## cubic Rh (Fm-3m), Ag impurity on the (111) surface, unreconstructed stepped (332) slab, type-B close-packed step edge with a triangular microfacet, terraces 12.3 Å across, terrace-adsorbed Ag in the fcc hollow position, 8.0 Å of step per adatom
PBEsol results
remark: converged only to about 0.04 eV
change in the work function from the clean surface's: -0.43 eV